Computed values

Calculations on C replacing O (CO) in m-HfO2 (q = +3, S = 1/2, 3-fold coordinated O site with a mean Hf–O distance of 2.08 Å, approximate C1 symmetry) with r2SCAN on HSE06 geometries yield a net spin on all the C atoms of 0.54 electrons, a net spin on all the Hf atoms of 0.17 electrons and a net spin on all the O atoms of 0.29 electrons.
With LAK ΔSCF on r2SCAN geometries, we obtain for a Ti atom (bonded to 5 N at 2.07 to 2.14 Å; 2.2 Å from the defect's centre; 2.3 Å into the electrode from the electrode's outer plane that the polarization points away from) at an N vacancy (3.5 Å into the electrode from the electrode's outer plane that the polarization points towards) in a stack of orthorhombic Hf0.5Zr0.5O2 between TiN(111) electrodes (remark: atoms' shifts narrowly missed their lab check; one small model of the interface; the stack's own moments are left out) a core-level Ti 2p3/2 binding energy (from the Fermi level, calibrated to one measured line) of 454.78 eV and a core-level Ti 2p binding-energy shift (relative to the mean line inside the electrode without the defect) of -0.20 eV.
Calculations on NH3 adsorbed on H-terminated Si(100)-(2×1) with one H per dimer atom (not dissociated, surface concentration 0.85E14 cm-2) with r2SCAN+rVV10 yield a deformation energy of the surface of 0.01 eV, a deformation energy of the adsorbate of 0.00 eV, an interaction energy of the deformed adsorbate and surface of -0.27 eV, a nonlocal dispersion term of the adsorption energy of -0.12 eV, a zero-point energy change on adsorption of 0.05 eV and a highest harmonic wavenumber of the adsorbate of 3586 cm-1.
Calculations on Nb(CO)4 on Si-terminated NbSi2(10-12) with rev-vdW-DF2 (remark: this method missed its lab check; the surface itself rearranges) yield a formation energy (against Nb(s), CH4(g), H2O(g) and H2(g)) of 5.64 eV.
With RPBE//PBE0-D3(BJ), we obtain for the gas-phase reaction CH3C(NH)NH2 → CH2C(NH)NH2 + H (remark: not checked against measurements) a reaction enthalpy at 298 K of 371.2 kJ/mol.
Calculations on CH(ads) on CoAl(110), mixed Al–Co termination (0.91 nm² surface supercell) with rev-vdW-DF2 (remark: the program warned about an electronic state) yield a work function (6.6 per nm²) of 4.09 eV, a mean Bader charge per adsorbate (6.6 per nm²) of -0.99 e, a work function (8.8 per nm²) of 3.77 eV, a mean Bader charge per adsorbate (8.8 per nm²) of -0.97 e and a work function (11.0 per nm²) of 4.05 eV.
With HSE06 on r2SCAN geometries, we obtain for an O atom (bonded to 3 In; 3.12 Å from the defect) at interstitial H (charge -1; as a hydroxyl; nearest metals Zn at 2.5 Å, In at 2.6 Å, In at 2.8 Å, In at 2.9 Å and In at 2.9 Å) in amorphous InZnO_x (In/Zn = 5/1) (remark: such values missed their lab check; a learned potential made the glass; it may ionize in a larger cell; metals trap two of the electrons, and in HSE06 such forms are almost never as stable as charge +1; includes a lasting rearrangement of the glass) a quadrupole coupling C_Q of ¹⁷O of 4.77 MHz.
With LDA, we obtain for wz-Ga0.75Sc0.25N with a cation-site B concentration of 2.08% (zero pressure, one Ga35Sc12BN48 SQS) (remark: not checked against measurements) a lattice constant a of 3.228 Å and a lattice constant c of 5.120 Å.